When the (010) surface of Mg2Cd3STe4 (Cm) (6.7 Å film) is calculated with r2SCAN, the E_vac − E_VBM is 5.75 eV.